Formula, Symmetry, Case, Method, Remark, Result
CrKNa2O4(1 0 0), I-42m, 14.4 Å film, DFT (PBEsol), -, density of states within about 0.2 eV of the Fermi energy 0.574 states/eV per atom; spin polarization near the Fermi level 100 %; highest spin magnetic moment among all atomic sites 0.865 μ_B
CaPb(1 1 0), P4/mmm, 10.1 Å film, HSE06 hybrid DFT, doubtful, density of states within about 0.2 eV of the Fermi energy 0.347 states/eV per atom
AuCu2Sn4, R-3m, -, r2SCAN meta-GGA, -, density of states within about 0.2 eV of the Fermi energy 0.372 states/eV per atom
Co2GeZn, P4/mmm, -, optB86b-vdW, -, density of states within about 0.2 eV of the Fermi energy 0.611 states/eV per atom; average v_F 2.604 10⁵ m/s
C2HfTa(1 0 0), P4/nmm, 4.8 Å film, DFT (PBEsol), -, density of states within about 0.2 eV of the Fermi energy 0.474 states/eV per atom
Ag3O4 (trisilver tetroxide), -, "thin film exposing the (010) face, about 9 Å thick, with S for the outermost O", PBEsol+D3(BJ), -, density of states within about 0.2 eV of the Fermi energy 0.414 states/eV per atom
Co2Ni2Pd, -, "thin film exposing the (10-11) face, about 9 Å thick (on the ordered crystal's own axes), with Pt for the outermost Pd", DFT-LDA, -, density of states within about 0.2 eV of the Fermi energy 1.383 states/eV per atom; spin polarization near the Fermi level -62.67 %; highest spin magnetic moment among all atomic sites 1.829 μ_B
Cr2SbTe6, P-31m, -, DFT (PBEsol), not the ground state, density of states within about 0.2 eV of the Fermi energy 0.525 states/eV per atom; spin polarization near the Fermi level -10.57 %; VRH shear modulus G 16.21 GPa; Hill-averaged Young's modulus 43.50 GPa; elastic stiffness coefficient c11 78.10 GPa; elastic stiffness coefficient c12 35.24 GPa
In2CoNiSb2, R3m, -, rev-vdW-DF2, -, density of states within about 0.2 eV of the Fermi energy 0.388 states/eV per atom
Mn3Si4(0 0 1), I4/mmm, 9.2 Å film, r2SCAN meta-GGA, -, density of states within about 0.2 eV of the Fermi energy 0.597 states/eV per atom; spin polarization near the Fermi level -55.85 %; highest spin magnetic moment among all atomic sites 0.637 μ_B
Hf3Mg5(1 1 0), P4/mmm, 8.8 Å film, HSE06 hybrid DFT, -, density of states within about 0.2 eV of the Fermi energy 0.529 states/eV per atom
AlZnZr2(0 1 0), Amm2, 8.4 Å film, HSE12s, -, density of states within about 0.2 eV of the Fermi energy 0.854 states/eV per atom
Ti3NbFe2, P4/mmm, -, DFT (PBEsol), -, density of states within about 0.2 eV of the Fermi energy 0.660 states/eV per atom; VRH shear modulus G 68.60 GPa; Hill-averaged Young's modulus 182.7 GPa; elastic stiffness coefficient c11 337.9 GPa; elastic stiffness coefficient c12 100.4 GPa; elastic stiffness coefficient c13 129.1 GPa
Ge2Nb3(1 0 0), P4/mbm, 10.2 Å film, HSE06 hybrid DFT, -, density of states within about 0.2 eV of the Fermi energy 0.425 states/eV per atom
Zr4RuRh, P4/mmm, "(110) surface, 9.3 Å film", rMS-RPBEl, -, density of states within about 0.2 eV of the Fermi energy 0.923 states/eV per atom
MgTi, P4/nmm, -, r2SCAN+rVV10, -, density of states within about 0.2 eV of the Fermi energy 0.530 states/eV per atom; average v_F 3.048 10⁵ m/s